Relaxed structures from a DFT study of these cases:
- the reaction YCl3(THF)* + THF(g) → YCl3(THF)2* at a top Y atom (originally bonded to 5 O) on bare bixbyite Y2O3(111)
- the reaction YCl3(THF)2* + 3 H* (on O) → Y vacancy holding 3 H + YCl3(THF)2(g) at a top Y atom (originally bonded to 5 O) on bare bixbyite Y2O3(111)
- the reaction Y* + 3 HCl(g) + 2 THF(g) → Y vacancy holding 3 H + YCl3(THF)2(g) at a top Y atom (originally bonded to 5 O) on bare bixbyite Y2O3(111)
- the etch reaction 1/2 Y2O3(s) + 3 HCl(g) + 2 THF(g) → YCl3(THF)2(g) + 1.5 H2O(g) of bulk Y2O3 (Ia-3)
- a top Y atom (originally bonded to 5 O) carrying 3 Cl and 1 THF (the surface has 3 H on its O atoms) on bare bixbyite Y2O3(111)
- a top Y atom (originally bonded to 5 O) carrying 3 Cl and 2 THF (the surface has 3 H on its O atoms) on bare bixbyite Y2O3(111)

They can include metastable forms and reference structures, such as a clean host or a free molecule. Learned potentials proposed many of the starting structures, and made any amorphous part.

A slab (C8Cl3H19O74Y48), relaxed in r2SCAN+rVV10 with the first 40 atoms held:
152
Lattice="14.9658 0 0 -7.4829 12.9608 0 0 0 27.5" pbc="T T F"
O -0.028 6.558 6
O -1.793 9.699 6
O 1.81 9.658 6
O 3.585 6.307 6.317
O -3.818 6.697 6.316
O 0.222 12.912 6.317
O 9.199 3.11 6.449
O 7.665 6.412 6.45
O 10.955 0.029 6.457
O 5.573 3.434 6.451
O 2.027 3.454 6.459
O 9.457 9.473 6.458
Y -0.003 8.639 6.75
Y 7.278 2.026 6.811
Y 9.565 5.29 6.811
Y 5.596 5.64 6.811
Y -1.866 5.791 6.893
Y 3.394 8.45 6.894
Y -1.538 11.675 6.894
Y 11.103 2.109 7.04
Y 3.754 2.286 7.041
Y 1.62 5.534 7.039
Y 7.582 8.562 7.041
Y -3.504 8.785 7.039
Y 1.873 11.597 7.039
Y 0.318 2.337 7.259
Y -5.621 11.512 7.259
Y 5.294 12.068 7.259
O 1.976 0.774 7.368
O 13.301 1.325 7.368
O 7.161 10.857 7.368
O 5.379 0.816 7.641
O 11.563 4.25 7.64
O 5.496 7.889 7.642
O -0.355 4.382 7.806
O 3.86 10.463 7.805
O -3.515 11.071 7.805
O -1.696 7.598 8.076
O 1.743 7.694 8.076
O -0.058 10.624 8.076
O 7.52 2.278 8.972
O 5.653 5.283 8.977
O 9.215 5.426 8.967
O 11.024 1.899 9.212
O 3.625 2.486 9.219
O 7.835 8.57 9.203
O 2.029 12.135 9.336
O 1.988 5.145 9.372
O -4.052 8.653 9.366
O -5.786 11.648 9.432
O 5.515 12.161 9.446
O 0.276 2.103 9.458
Y 2.142 0.884 9.805
Y 5.624 1.341 9.849
Y 10.967 4.14 9.835
Y 5.863 7.439 9.811
Y 7.173 10.664 9.8
Y 13.099 1.392 9.901
Y -0.003 4.328 9.997
Y 7.496 4.323 10.032
Y -3.733 10.793 9.992
Y 3.723 10.784 9.991
Y 9.135 1.219 10.246
Y 3.944 4.492 10.211
Y 1.808 7.29 10.211
Y 9.371 7.286 10.231
Y -2.161 7.733 10.183
Y 0.305 10.96 10.208
O -0.303 6.53 10.623
O 5.48 9.449 10.635
O 1.971 9.483 10.647
O -1.705 9.905 10.585
O -2.001 3.513 10.707
O -3.437 12.935 10.679
O 3.924 6.767 10.796
O 7.186 0.085 10.944
O 11.323 6.137 10.851
O 9.228 3.377 10.988
O 5.728 3.258 11.06
O 7.444 6.377 11.063
O 7.578 11.007 11.918
O 1.707 1.04 11.955
O 13.083 1.004 12.104
O 0.352 4.244 12.247
O 3.763 11.071 12.158
O 9.657 0.633 12.265
O -3.907 10.589 12.257
H 8.109 2.759 12.381
O 3.39 4.394 12.422
O 9.612 7.808 12.432
O 0.214 10.697 12.554
O 1.614 7.383 12.731
O -2.014 7.851 12.713
Y -1.854 10.015 12.746
Y -0.319 6.322 12.787
Y -1.501 3.125 12.943
Y 2.22 9.661 12.912
Y 5.648 9.964 12.919
Y -4.018 12.848 12.915
Y 11.188 6.304 13.013
Y 3.8 6.586 12.962
Y 1.902 2.842 13.147
Y 9.047 9.949 13.101
Y 0.391 12.868 13.149
O 7.587 2.517 13.187
Y 5.361 3.464 13.221
Y 7.677 6.672 13.296
Y 3.974 12.872 13.3
Y 7.453 12.954 13.277
O 5.728 5.659 13.387
O -2.034 5.15 13.582
O 4.041 8.624 13.598
O 3.866 1.918 13.676
O 7.306 8.755 13.695
O -1.905 12.147 13.832
O 9.372 5.25 13.924
O 0.067 2.082 14.037
O -5.674 11.928 14.012
O 5.75 11.837 14.054
O 2.185 11.594 14.307
Cl 11.375 2.352 14.747
H -1.914 12.48 14.737
Y 8.843 3.411 14.798
H 2 11.731 15.241
H 9.279 8.253 15.486
H 5.843 7.632 15.57
Cl 8.107 0.8 15.782
Cl 6.405 3.819 15.83
O 7.76 6.881 15.813
C 8.911 7.592 16.29
H 7.005 9.568 16.321
C 6.552 7.469 16.382
H 9.689 6.86 16.52
C 7.003 8.755 17.049
O 9.495 3.724 17.099
H 6.145 6.74 17.09
H 10.328 1.849 17.257
H 8.093 5.174 17.483
C 8.431 8.413 17.474
H 9.053 9.291 17.651
C 10.13 2.696 17.906
H 6.362 9.034 17.886
C 8.792 4.559 18.046
H 11.076 3.105 18.272
H 8.43 7.799 18.379
H 7.192 3.241 18.569
H 9.533 5.19 18.554
H 8.64 1.448 18.869
C 9.146 2.397 19.04
C 8.14 3.569 18.995
H 9.668 2.342 19.995
H 7.953 4.006 19.976

A slab (C8Cl3H19O74Y48), relaxed in r2SCAN+rVV10 with the first 40 atoms held:
152
Lattice="14.9658 0 0 -7.4829 12.9608 0 0 0 27.5" pbc="T T F"
O -0.028 6.558 6
O -1.793 9.699 6
O 1.81 9.658 6
O 3.585 6.307 6.317
O -3.818 6.697 6.316
O 0.222 12.912 6.317
O 9.199 3.11 6.449
O 7.665 6.412 6.45
O 10.955 0.029 6.457
O 5.573 3.434 6.451
O 2.027 3.454 6.459
O 9.457 9.473 6.458
Y -0.003 8.639 6.75
Y 7.278 2.026 6.811
Y 9.565 5.29 6.811
Y 5.596 5.64 6.811
Y -1.866 5.791 6.893
Y 3.394 8.45 6.894
Y -1.538 11.675 6.894
Y 11.103 2.109 7.04
Y 3.754 2.286 7.041
Y 1.62 5.534 7.039
Y 7.582 8.562 7.041
Y -3.504 8.785 7.039
Y 1.873 11.597 7.039
Y 0.318 2.337 7.259
Y -5.621 11.512 7.259
Y 5.294 12.068 7.259
O 1.976 0.774 7.368
O 13.301 1.325 7.368
O 7.161 10.857 7.368
O 5.379 0.816 7.641
O 11.563 4.25 7.64
O 5.496 7.889 7.642
O -0.355 4.382 7.806
O 3.86 10.463 7.805
O -3.515 11.071 7.805
O -1.696 7.598 8.076
O 1.743 7.694 8.076
O -0.058 10.624 8.076
O 7.529 2.274 8.988
O 5.663 5.274 8.982
O 9.204 5.434 8.967
O 11.022 1.902 9.222
O 3.627 2.483 9.222
O 7.818 8.567 9.205
O 2.001 5.144 9.363
O -4.06 8.653 9.354
O -5.808 11.651 9.438
O 2.039 12.149 9.354
O 0.277 2.106 9.456
O 5.53 12.154 9.453
Y 2.143 0.879 9.828
Y 5.617 1.317 9.847
Y 10.991 4.167 9.831
Y 5.854 7.43 9.807
Y 7.183 10.65 9.81
Y 13.097 1.398 9.895
Y 0.007 4.328 9.994
Y 7.501 4.303 10.047
Y -3.748 10.797 9.997
Y 3.721 10.796 9.981
Y 3.945 4.483 10.21
Y 1.819 7.286 10.2
Y 9.365 7.297 10.231
Y -2.145 7.762 10.171
Y 0.31 10.951 10.193
Y 9.132 1.234 10.318
O -0.289 6.536 10.612
O 1.999 9.476 10.631
O -1.716 9.934 10.552
O -1.986 3.519 10.702
O 5.468 9.449 10.651
O -3.442 12.928 10.684
O 11.33 6.181 10.834
O 3.931 6.768 10.796
O 7.183 0.065 10.928
O 9.284 3.418 10.986
O 5.737 3.221 11.078
O 7.415 6.358 11.079
O 1.685 1.022 11.959
O 7.572 10.865 11.984
O 13.048 1.007 12.103
O 0.368 4.243 12.239
O -3.987 10.517 12.228
O 3.748 11.09 12.168
O 9.542 0.659 12.363
H 8.428 3.665 12.442
O 3.407 4.405 12.399
O 9.492 7.81 12.423
O 0.25 10.615 12.511
O 1.622 7.401 12.734
O -1.961 7.86 12.712
Y -1.871 10.073 12.734
Y -0.295 6.325 12.776
Y -1.489 3.131 12.93
Y 2.209 9.648 12.892
Y 5.591 10.006 12.891
Y -3.684 6.434 13.003
Y 3.778 6.594 12.97
Y -3.894 12.836 12.988
Y 1.927 2.828 13.128
Y 0.196 12.718 13.146
Y 5.422 3.514 13.206
O 7.789 3.967 13.152
Y 9.104 9.945 13.159
Y 7.724 6.372 13.275
Y 3.915 12.919 13.288
Y 7.475 12.954 13.29
O 5.637 5.693 13.513
O -2.006 5.155 13.568
O 4.053 8.65 13.604
O -1.903 12.08 13.558
O 3.884 1.968 13.653
O 0.07 2.073 14.034
O 7.274 8.624 14.019
O 5.717 11.845 14.034
O -5.664 11.918 14.027
O 9.666 5.58 14.151
O 2.071 11.65 14.393
Cl 11.376 2.356 14.763
H 6.86 8.551 14.888
Cl 7.077 1.744 15.003
Y 9.052 3.824 15.089
H 2.091 11.489 15.34
H -2.722 6.997 15.672
H -1.846 4.909 15.995
Cl 7.24 5.352 16.194
H 9.893 6.774 16.215
H 9.352 0.684 16.305
C -2.903 6.666 16.7
O 10.471 4.927 16.858
C -2.194 5.314 16.948
C 10.58 6.357 16.947
O 9.235 2.52 17.205
C 9.35 1.087 17.316
H 11.757 3.377 17.257
H -2.551 7.456 17.364
C 11.659 4.432 17.499
H 7.427 0.089 17.565
H -1.353 5.391 17.637
H 10.309 0.861 17.796
H 10.274 6.66 17.955
H 6.672 2.222 18.129
C 8.155 0.63 18.168
H 8.311 3.981 18.306
C 8.655 2.96 18.449
H 11.543 4.555 18.584
C 7.555 1.946 18.705
H 1.006 12.939 18.976
H 9.432 2.927 19.225
H 7.281 1.889 19.759

A slab (C8Cl3H19O74Y48), relaxed in r2SCAN+rVV10 with the first 40 atoms held:
152
Lattice="14.9658 0 0 -7.4829 12.9608 0 0 0 27.5" pbc="T T F"
O -0.028 6.558 6
O -1.793 9.699 6
O 1.81 9.658 6
O 3.585 6.307 6.317
O -3.818 6.697 6.316
O 0.222 12.912 6.317
O 9.199 3.11 6.449
O 7.665 6.412 6.45
O 10.955 0.029 6.457
O 5.573 3.434 6.451
O 2.027 3.454 6.459
O 9.457 9.473 6.458
Y -0.003 8.639 6.75
Y 7.278 2.026 6.811
Y 9.565 5.29 6.811
Y 5.596 5.64 6.811
Y -1.866 5.791 6.893
Y 3.394 8.45 6.894
Y -1.538 11.675 6.894
Y 11.103 2.109 7.04
Y 3.754 2.286 7.041
Y 1.62 5.534 7.039
Y 7.582 8.562 7.041
Y -3.504 8.785 7.039
Y 1.873 11.597 7.039
Y 0.318 2.337 7.259
Y -5.621 11.512 7.259
Y 5.294 12.068 7.259
O 1.976 0.774 7.368
O 13.301 1.325 7.368
O 7.161 10.857 7.368
O 5.379 0.816 7.641
O 11.563 4.25 7.64
O 5.496 7.889 7.642
O -0.355 4.382 7.806
O 3.86 10.463 7.805
O -3.515 11.071 7.805
O -1.696 7.598 8.076
O 1.743 7.694 8.076
O -0.058 10.624 8.076
O 7.522 2.284 8.99
O 5.65 5.265 8.995
O 9.206 5.416 8.96
O 11.021 1.9 9.222
O 3.636 2.486 9.225
O 7.819 8.58 9.202
O -4.051 8.653 9.33
O 2.001 5.132 9.38
O -5.808 11.663 9.435
O 2.034 12.147 9.355
O 5.515 12.161 9.449
O 0.276 2.101 9.464
Y 2.146 0.891 9.82
Y 5.624 1.323 9.841
Y 10.993 4.166 9.827
Y 5.855 7.439 9.822
Y 7.165 10.662 9.819
Y 13.089 1.393 9.897
Y 0.001 4.326 9.992
Y -3.756 10.785 9.98
Y 3.724 10.788 9.996
Y 7.51 4.321 10.059
Y 3.948 4.477 10.238
Y 1.811 7.286 10.203
Y 9.374 7.297 10.199
Y -2.151 7.758 10.168
Y 0.305 10.949 10.189
Y 9.129 1.231 10.314
O -0.299 6.526 10.61
O 1.982 9.473 10.63
O -1.727 9.932 10.554
O -1.985 3.519 10.709
O 5.465 9.445 10.663
O -3.448 12.927 10.667
O 11.344 6.167 10.824
O 3.912 6.75 10.812
O 7.169 0.064 10.917
O 9.292 3.417 10.987
O 7.438 6.38 11.05
O 5.747 3.218 11.12
O 1.792 1.11 11.994
O 7.537 11.01 11.95
O 13.035 1.017 12.106
O -4.001 10.556 12.213
O 3.724 11.091 12.172
O 0.366 4.241 12.256
O 9.589 7.85 12.339
O 9.516 0.652 12.356
H 8.474 3.7 12.417
O 3.447 4.34 12.478
O 0.217 10.625 12.515
O 1.596 7.391 12.72
O -1.976 7.869 12.711
Y -1.895 10.078 12.731
Y -0.322 6.338 12.774
Y -1.533 3.141 12.934
Y 2.194 9.665 12.891
Y -3.965 12.726 12.91
Y -3.709 6.454 13.001
Y 3.751 6.615 12.983
Y 5.626 9.953 12.971
O 7.841 4.003 13.136
Y 9 9.919 13.127
Y 0.177 12.726 13.13
Y 1.855 2.879 13.17
Y 5.557 3.65 13.23
Y 7.713 6.603 13.265
Y 3.898 12.905 13.285
Y 7.428 12.945 13.292
O 5.659 5.763 13.42
O -2.026 5.166 13.587
O 3.986 8.649 13.611
O -1.958 12.115 13.55
O 7.282 8.686 13.714
O 3.905 1.976 13.975
O 0.041 2.095 14.038
O -5.692 11.927 14.008
O 5.699 11.869 14.057
O 9.616 5.74 14.233
O 2.038 11.665 14.394
Cl 11.298 2.404 14.693
H 4.296 1.632 14.788
Cl 6.999 1.744 14.967
Y 9.017 3.928 15.085
H 2.067 11.496 15.339
H 12.142 4.83 16.04
H 9.326 0.727 16.181
Cl 6.952 5.062 16.174
H -3.283 7.46 16.333
H 9.351 6.858 16.398
O 10.264 5.078 16.911
C 11.692 4.844 17.04
O 9.251 2.531 17.147
C 9.375 1.096 17.203
C 9.973 6.47 17.202
C -3.639 7.148 17.322
H 7.499 0.024 17.519
H 11.822 3.867 17.506
H 10.357 0.855 17.625
H -1.694 6.184 17.709
C -2.762 6.016 17.853
H -3.669 8.026 17.967
C 8.224 0.599 18.094
H 6.716 2.167 18.064
H 9.414 6.503 18.142
H 8.316 3.945 18.301
C 8.68 2.926 18.409
C 7.596 1.892 18.646
H -2.947 5.861 18.919
H 1.124 12.926 18.895
H 9.465 2.885 19.176
H 7.314 1.814 19.696

A slab (C8Cl3H19O74Y48), relaxed in r2SCAN+rVV10 with the first 40 atoms held:
152
Lattice="14.9658 0 0 -7.4829 12.9608 0 0 0 27.5" pbc="T T F"
O -0.028 6.558 6
O -1.793 9.699 6
O 1.81 9.658 6
O 3.585 6.307 6.317
O -3.818 6.697 6.316
O 0.222 12.912 6.317
O 9.199 3.11 6.449
O 7.665 6.412 6.45
O 10.955 0.029 6.457
O 5.573 3.434 6.451
O 2.027 3.454 6.459
O 9.457 9.473 6.458
Y -0.003 8.639 6.75
Y 7.278 2.026 6.811
Y 9.565 5.29 6.811
Y 5.596 5.64 6.811
Y -1.866 5.791 6.893
Y 3.394 8.45 6.894
Y -1.538 11.675 6.894
Y 11.103 2.109 7.04
Y 3.754 2.286 7.041
Y 1.62 5.534 7.039
Y 7.582 8.562 7.041
Y -3.504 8.785 7.039
Y 1.873 11.597 7.039
Y 0.318 2.337 7.259
Y -5.621 11.512 7.259
Y 5.294 12.068 7.259
O 1.976 0.774 7.368
O 13.301 1.325 7.368
O 7.161 10.857 7.368
O 5.379 0.816 7.641
O 11.563 4.25 7.64
O 5.496 7.889 7.642
O -0.355 4.382 7.806
O 3.86 10.463 7.805
O -3.515 11.071 7.805
O -1.696 7.598 8.076
O 1.743 7.694 8.076
O -0.058 10.624 8.076
O 7.524 2.281 8.991
O 5.652 5.266 8.994
O 9.205 5.418 8.961
O 11.021 1.9 9.222
O 3.635 2.485 9.223
O 7.819 8.578 9.204
O -4.052 8.652 9.332
O 2.002 5.133 9.378
O -5.808 11.662 9.435
O 2.034 12.149 9.358
O 5.515 12.16 9.449
O 0.276 2.101 9.464
Y 2.146 0.89 9.819
Y 5.624 1.321 9.839
Y 10.994 4.167 9.826
Y 5.858 7.438 9.824
Y 7.164 10.661 9.819
Y 13.089 1.393 9.896
Y 0.001 4.326 9.991
Y -3.758 10.784 9.979
Y 3.724 10.788 9.995
Y 7.511 4.322 10.058
Y 3.947 4.477 10.233
Y 1.813 7.285 10.203
Y 9.373 7.296 10.207
Y -2.149 7.759 10.168
Y 0.305 10.952 10.191
Y 9.129 1.234 10.318
O -0.297 6.526 10.609
O 1.98 9.474 10.63
O -1.726 9.935 10.553
O -1.985 3.519 10.707
O 5.464 9.445 10.663
O -3.448 12.927 10.667
O 11.346 6.169 10.82
O 3.915 6.749 10.813
O 7.17 0.068 10.923
O 9.293 3.418 10.986
O 5.745 3.217 11.111
O 7.436 6.376 11.061
O 1.788 1.105 11.993
O 7.537 11.008 11.95
O 13.033 1.016 12.106
O -4.001 10.555 12.213
O 3.721 11.092 12.17
O 0.368 4.238 12.252
O 9.592 7.85 12.346
O 9.512 0.664 12.368
H 8.47 3.692 12.411
O 3.446 4.337 12.47
O 0.218 10.632 12.517
O 1.6 7.389 12.72
O -1.968 7.873 12.707
Y -1.894 10.081 12.729
Y -0.319 6.337 12.773
Y -1.531 3.142 12.933
Y 2.193 9.664 12.89
Y -3.969 12.722 12.909
Y -3.701 6.452 12.997
Y 3.755 6.612 12.984
Y 5.625 9.952 12.969
O 7.835 3.981 13.134
Y 8.999 9.914 13.129
Y 0.173 12.732 13.137
Y 1.854 2.876 13.166
Y 5.551 3.638 13.217
Y 7.713 6.594 13.288
Y 3.898 12.904 13.284
Y 7.428 12.943 13.291
O 5.655 5.747 13.436
O -2.019 5.165 13.573
O 3.986 8.648 13.61
O -1.959 12.119 13.552
O 7.278 8.683 13.709
O 3.901 1.972 13.971
O 0.042 2.093 14.039
O -5.694 11.924 14.009
O 5.698 11.868 14.057
O 9.63 5.717 14.21
O 2.038 11.663 14.396
Cl 11.322 2.392 14.714
H 4.302 1.627 14.778
Cl 6.969 1.758 14.996
Y 9.04 3.917 15.064
H 2.074 11.487 15.34
H 9.3 0.664 16.195
Cl 7.079 5.22 16.163
H 10.994 6.814 16.175
O 10.45 4.929 16.841
H 12.048 3.632 17.044
C 10.47 6.363 17.026
H 9.437 6.708 17.024
O 9.125 2.498 17.131
C 9.481 1.094 17.18
H 10.549 1.026 17.412
H -1.896 5.759 17.526
C 11.474 4.317 17.666
H 7.64 0.213 17.864
H 7.246 2.901 17.91
C -2.683 5.473 18.229
C 8.614 0.494 18.272
C 8.278 2.824 18.262
C -3.736 6.576 18.318
H -3.314 7.579 18.392
H 10.975 3.749 18.458
H 8.593 3.799 18.636
H 1.589 12.577 18.729
C 8.461 1.673 19.232
H -2.221 5.226 19.184
H 10.575 6.413 19.178
H 9.371 1.804 19.823
H 7.616 1.572 19.914

A slab (C8Cl3H19O74Y48), relaxed in r2SCAN+rVV10 with the first 40 atoms held:
152
Lattice="14.9658 0 0 -7.4829 12.9608 0 0 0 27.5" pbc="T T F"
O -0.028 6.558 6
O -1.793 9.699 6
O 1.81 9.658 6
O 3.585 6.307 6.317
O -3.818 6.697 6.316
O 0.222 12.912 6.317
O 9.199 3.11 6.449
O 7.665 6.412 6.45
O 10.955 0.029 6.457
O 5.573 3.434 6.451
O 2.027 3.454 6.459
O 9.457 9.473 6.458
Y -0.003 8.639 6.75
Y 7.278 2.026 6.811
Y 9.565 5.29 6.811
Y 5.596 5.64 6.811
Y -1.866 5.791 6.893
Y 3.394 8.45 6.894
Y -1.538 11.675 6.894
Y 11.103 2.109 7.04
Y 3.754 2.286 7.041
Y 1.62 5.534 7.039
Y 7.582 8.562 7.041
Y -3.504 8.785 7.039
Y 1.873 11.597 7.039
Y 0.318 2.337 7.259
Y -5.621 11.512 7.259
Y 5.294 12.068 7.259
O 1.976 0.774 7.368
O 13.301 1.325 7.368
O 7.161 10.857 7.368
O 5.379 0.816 7.641
O 11.563 4.25 7.64
O 5.496 7.889 7.642
O -0.355 4.382 7.806
O 3.86 10.463 7.805
O -3.515 11.071 7.805
O -1.696 7.598 8.076
O 1.743 7.694 8.076
O -0.058 10.624 8.076
O 7.554 2.29 9.002
O 5.668 5.257 8.981
O 9.199 5.343 8.991
O 10.994 1.938 9.23
O 3.64 2.492 9.216
O 7.813 8.564 9.205
O 2.01 5.13 9.348
O -4.064 8.651 9.337
O 2.03 12.102 9.346
O -5.812 11.673 9.428
O 0.262 2.1 9.454
O 5.518 12.157 9.463
Y 2.132 0.881 9.83
Y 5.605 1.303 9.838
Y 11.053 4.213 9.815
Y 5.861 7.458 9.815
Y 13.088 1.392 9.907
Y 7.197 10.664 9.875
Y 0.011 4.32 9.99
Y 7.437 4.335 10.018
Y -3.756 10.802 10.003
Y 3.736 10.764 10.004
Y 9.119 1.114 10.23
Y 3.925 4.49 10.191
Y 1.825 7.272 10.202
Y 9.373 7.287 10.211
Y -2.14 7.77 10.187
Y 0.257 10.869 10.21
O -0.261 6.508 10.562
O 1.985 9.454 10.641
O -1.763 9.949 10.592
O 4.031 0.014 10.677
O -1.996 3.534 10.689
O 5.477 9.441 10.679
O 3.946 6.749 10.799
O 7.175 0.013 10.876
O 11.322 6.194 10.863
O 5.751 3.219 11.111
O 9.276 3.415 11.119
O 7.387 6.328 11.082
O 1.667 1.058 11.965
H 9.363 3.174 12.049
O 7.572 10.972 12.006
O 12.986 1.055 12.105
O 0.306 4.232 12.242
O -4.029 10.638 12.18
O 3.718 11.08 12.177
O 9.537 0.679 12.283
O 9.48 7.832 12.303
O 3.342 4.401 12.383
O -1.862 7.848 12.501
O 0.184 10.566 12.551
Y -0.308 6.331 12.738
O 1.648 7.352 12.711
Y -1.561 3.173 12.95
Y 2.197 9.637 12.889
Y -2.034 10.039 12.858
Y 3.81 6.609 12.972
Y 5.673 9.974 12.99
Y -3.956 12.843 12.991
Y -3.711 6.698 13.09
Y 0.175 12.669 13.074
Y 1.821 2.831 13.16
Y 5.206 3.489 13.18
Y 7.668 6.677 13.298
Y 9.158 9.894 13.295
Y 3.9 12.907 13.267
Y 7.454 12.928 13.298
O 5.696 5.589 13.51
O -2.074 5.229 13.602
O 4.021 8.634 13.599
O -1.907 12.159 13.581
O 3.776 1.992 13.777
O 7.3 8.702 13.79
O 9.532 5.474 13.965
O -0.017 2.102 14.05
O 5.681 11.884 14.059
O -5.678 11.973 14.062
Cl 7.559 2.419 14.213
O -3.765 8.814 14.347
O 2.021 11.717 14.383
Cl 11.335 2.343 14.858
H -3.705 8.875 15.304
H 2.052 11.53 15.325
Y 9.314 4.117 15.458
H -2.764 5.412 15.593
H 9.197 0.878 16.052
H 6.907 0.158 16.219
Cl 7.471 5.63 16.402
C -2.859 5.436 16.685
H -1.338 3.918 16.757
H 5.942 2.161 16.909
C 8.749 1.041 17.03
O 10.935 4.649 17.071
H -3.019 6.455 17.05
C 7.318 0.497 17.171
O 8.656 2.471 17.236
C -1.693 4.753 17.368
H -0.862 5.438 17.539
C 6.512 1.694 17.713
H 9.415 0.634 17.799
H 11.311 2.755 17.819
H -0.185 12.614 17.862
C 7.59 2.647 18.196
H 7.312 3.698 18.183
C 11.275 3.78 18.193
H 5.82 1.414 18.506
C -2.329 4.253 18.665
H 10.482 3.875 18.933
H -1.768 3.446 19.136
H 7.969 2.364 19.186
H -2.431 5.071 19.381

A slab (C8Cl3H19O74Y48), relaxed in r2SCAN+rVV10 with the first 40 atoms held:
152
Lattice="14.9658 0 0 -7.4829 12.9608 0 0 0 27.5" pbc="T T F"
O -0.028 6.558 6
O -1.793 9.699 6
O 1.81 9.658 6
O 3.585 6.307 6.317
O -3.818 6.697 6.316
O 0.222 12.912 6.317
O 9.199 3.11 6.449
O 7.665 6.412 6.45
O 10.955 0.029 6.457
O 5.573 3.434 6.451
O 2.027 3.454 6.459
O 9.457 9.473 6.458
Y -0.003 8.639 6.75
Y 7.278 2.026 6.811
Y 9.565 5.29 6.811
Y 5.596 5.64 6.811
Y -1.866 5.791 6.893
Y 3.394 8.45 6.894
Y -1.538 11.675 6.894
Y 11.103 2.109 7.04
Y 3.754 2.286 7.041
Y 1.62 5.534 7.039
Y 7.582 8.562 7.041
Y -3.504 8.785 7.039
Y 1.873 11.597 7.039
Y 0.318 2.337 7.259
Y -5.621 11.512 7.259
Y 5.294 12.068 7.259
O 1.976 0.774 7.368
O 13.301 1.325 7.368
O 7.161 10.857 7.368
O 5.379 0.816 7.641
O 11.563 4.25 7.64
O 5.496 7.889 7.642
O -0.355 4.382 7.806
O 3.86 10.463 7.805
O -3.515 11.071 7.805
O -1.696 7.598 8.076
O 1.743 7.694 8.076
O -0.058 10.624 8.076
O 7.555 2.289 9.002
O 5.667 5.257 8.98
O 9.199 5.344 8.989
O 10.993 1.939 9.231
O 3.641 2.491 9.217
O 7.813 8.564 9.205
O 2.012 5.13 9.348
O -4.064 8.65 9.336
O 2.03 12.104 9.349
O -5.812 11.672 9.428
O 0.262 2.1 9.454
O 5.518 12.157 9.462
Y 2.133 0.88 9.83
Y 5.606 1.302 9.838
Y 11.054 4.213 9.813
Y 5.861 7.458 9.815
Y 13.088 1.392 9.906
Y 7.197 10.664 9.876
Y 0.012 4.32 9.989
Y 7.436 4.335 10.013
Y -3.756 10.8 10.003
Y 3.736 10.764 10.004
Y 9.118 1.115 10.238
Y 3.926 4.488 10.192
Y 1.827 7.272 10.203
Y 9.374 7.287 10.211
Y -2.139 7.768 10.187
Y 0.256 10.87 10.212
O -0.26 6.507 10.562
O 1.985 9.453 10.641
O -1.763 9.948 10.593
O 4.031 0.012 10.676
O -1.995 3.533 10.687
O 5.477 9.441 10.678
O 3.947 6.747 10.8
O 7.175 0.013 10.88
O 11.324 6.193 10.86
O 5.755 3.217 11.112
O 9.273 3.417 11.116
O 7.385 6.327 11.08
O 1.666 1.054 11.963
O 7.571 10.972 12.006
O 12.984 1.054 12.104
H 9.361 3.221 12.056
O 0.308 4.232 12.24
O -4.031 10.634 12.18
O 3.718 11.08 12.177
O 9.533 0.677 12.291
O 9.48 7.83 12.303
O 3.346 4.398 12.383
O -1.861 7.844 12.501
O 0.184 10.563 12.552
Y -0.307 6.33 12.739
O 1.65 7.349 12.711
Y -1.557 3.171 12.945
Y 2.198 9.635 12.89
Y -2.036 10.035 12.859
Y 3.812 6.605 12.973
Y 5.673 9.973 12.991
Y -3.956 12.839 12.989
Y -3.709 6.692 13.09
Y 0.173 12.665 13.081
Y 1.823 2.828 13.155
Y 5.211 3.483 13.181
Y 7.667 6.674 13.294
Y 9.158 9.89 13.297
Y 3.9 12.905 13.269
Y 7.455 12.926 13.298
O 5.698 5.583 13.513
O -2.072 5.225 13.603
O 4.023 8.631 13.598
O -1.909 12.152 13.579
O 3.777 1.988 13.77
O 7.299 8.7 13.787
O 9.526 5.443 13.913
O -0.015 2.1 14.048
O 5.68 11.883 14.061
O -5.678 11.97 14.062
Cl 7.541 2.393 14.271
O -3.768 8.806 14.346
O 2.023 11.711 14.386
Cl 11.353 2.356 14.866
H -3.709 8.857 15.304
H 2.05 11.525 15.328
Y 9.335 4.128 15.443
H -2.491 5.058 15.664
H 9.342 0.88 16.084
Cl 7.523 5.656 16.409
H 7.068 0.216 16.541
C -2.65 5.125 16.744
H -1.541 3.266 16.938
O 10.908 4.874 17.015
C 8.979 1.054 17.096
H 6.609 2.855 17.085
H -2.439 6.145 17.087
O 8.646 2.468 17.222
C 7.704 0.303 17.426
C -1.893 4.081 17.57
H 9.782 0.836 17.807
H 0.422 12.263 17.811
C 7.336 2.592 17.856
H -1.027 4.53 18.058
H 11.72 2.561 18.349
C 10.857 4.53 18.417
C 7.052 1.228 18.451
H 5.983 1.052 18.569
H 7.395 3.408 18.576
C 12.03 3.577 18.596
H 9.879 4.098 18.618
H 10.978 5.453 18.994
H 7.534 1.12 19.426
H 12.404 3.582 19.619
